| Formula | Space group | Case | Functional | Remark | Ionisation energy [eV] |
|---|---|---|---|---|---|
| Cu2DyGaO7Sr2 (310) | Ima2 | terminated by Cu over Ga, from the bulk band edges | r²SCAN | 4f levels left out | 4.37 |